When BaRu₂P₂ [I4/mmm] is calculated with PET-OMAD-S (machine-learned potential), the volume is 19.3 Å³ per atom.

We ran DFT-HSE06 on GaAlN₂ [P4̄m2] and found that its calculated lowest direct bandgap is 4.024 eV.

When cubic zirconium dioxide is calculated with rigid-ion Morse (force field), the incompressibility is 303 GPa. Experimentally, ZrO2 (cubic, Fm-3m) has a bulk modulus of 239 GPa (film, nanostructure, nanocrystalline, 5-10 nm grains, stabilizer-free, derived from indentation, nanoindentation).

We ran rigid-ion Morse (force field) on cubic perovskite BTO (at 4 GPa, relaxed from Imma) and found that its shear modulus (VRH average) is 95.12 GPa, its E_VRH is 242.9 GPa, its C11 is 255.5 GPa, its C12 is 144.4 GPa, its C44 is 136.4 GPa and its enthalpy relative to the Pm3̄m phase is 0.00 meV per atom. In experiments on BaTiO3 (cubic, Pm-3m) at ambient pressure, the Young's modulus is 120 GPa (ceramic, above Tc), the C11 is 214 GPa, the C12 is 140 GPa and the C44 is 108 GPa (single crystal, paraelectric phase). In experiments on BaTiO3 (tetragonal, P4mm) at ambient pressure, the shear modulus is 67 GPa (polycrystal, 293 K, isotropic average from single-crystal data).

When a sheet of Ti2VS4Se2 (on the lattice of Hf2VS4Se2) is calculated with DFT-PBE, the E_vac − EF is 5.83 eV.

When a free-standing 2D crystal of BiSbCl₆ is calculated with PET-OMat-S (machine-learned potential), the ΔEf is -1.12 eV/atom.

We ran DFT-PBEsol on CdZn₄S₄Se [R3m] (ε_biax = +1.5% in the (0001) plane) and found that its cell parameter a is 3.945 Å, its length of lattice vector c is 47.48 Å, its volumetric mass density is 4.525 g/cm^3, its nearest-neighbor distance averaged over all atoms is 2.359 Å, its minimum first-shell distance around S is 2.315 Å and its first-shell S bond distance (max.) is 2.519 Å.

When SnSi6C7 [R3m] is calculated with DFT-PBE, the ΔEf is -0.03 eV/atom.

When Ga₃AlSb₂As₂ [Cm] is calculated with DFT-PBE, the shear modulus (VRH average) is 31.16 GPa and the E_VRH is 77.77 GPa.

We ran DFT-PBE on InAlN2 [Pmn21] (+3% biaxial strain in the (001) plane) and found that its hole effective mass (harmonic mean over directions) is 0.411 m0, its ΔE vs. the undeformed cell is 22.02 meV per atom and its direction-averaged in-plane stress σip (positive for tension) is 8.659 GPa.

When Cd₂SeTe [R3m] (ε_biax = +1% in the (0001) plane) is calculated with Stillinger-Weber (force field), the lowest optical-branch frequency at the BZ center (negative for an imaginary mode) is 62.44 cm⁻¹.

When Ag₅CuSn₂ [Pm] (uniaxially strained by -1.2% along [001]) is calculated with DFT-PBE, the density of states N(E) averaged over approximately EF ± 0.2 eV is 0.280 states/eV per atom, the ΔE vs. the undeformed cell is 0.605 meV per atom and the uniaxial normal stress (compression negative) is -0.887 GPa.

We ran r²SCAN+rVV10 on SnO [P63mc] (remark: doubtful: it includes the strain energy of another functional's geometry) and found that its relative energy vs. the Cmc21 polymorph is 421.6 meV per atom.

We ran rev-vdW-DF2 on BiGe2SbTe5 [P3m1] and found that its calculated electronic band gap is 0.37 eV.

When TaTiCrC [P-3m1] (on the lattice of TaVCrC) is calculated with DFT (LDA), the density of states N(E) averaged over approximately EF ± 0.2 eV is 0.853 states/eV per atom.

We ran DFT-PBEsol on CsAu (cesium auride) [Pm3̄m] (uniaxially strained by -0.75% along [111]) and found that its hole effective mass (harmonic mean over directions) is 0.104 m0.